Calculated properties

rock-salt potassium iodide (001), 17.5 Å thick film by HSE06@PBE -> calculated smallest direct gap 4.937 eV; vs measured: bulk KI (Fm-3m): band gap 6.3 eV
hexagonal rhenium diboride [P6_3/mmc, No. 194], neutral missing rhenium atom, 24-atom host supercell by DFT (PBEsol) -> density of states within about 0.4 eV of the Fermi level 0.360 states/eV per atom
Al2GeSiO7 [Cm, No. 8], substitutional antimony impurity at the silicon site, site fraction 1/4 by r2SCAN+rVV10 -> net spin moment of the cell 1 μB, largest spin moment on one atom 0.165 μB
HfSnO4 (100) [Cmmm, No. 65], 16.9 Å thick film by r2SCAN meta-GGA -> ionization energy 7.6 eV
MoSSe, sheet by r2SCAN meta-GGA (remark: doubtful) -> hole mass (harmonic mean over directions) 0.571 m_e
CdZn4S5 [R3m, No. 160] by PET-OMAD-S+D3(BJ) (machine-learned potential) (remark: without LO-TO splitting) -> top optical phonon 362 cm-1
SnSiC2 [P3m1], neutral H interstitial, 32-atom cell, from the pure elements by SevenNet-l3i5 (machine-learned potential) -> defect formation energy 0.6 eV
Nb3TiO8 (010) [Cmmm, No. 65], 10.4 Å thick film by r2SCAN meta-GGA -> work function 4.0 eV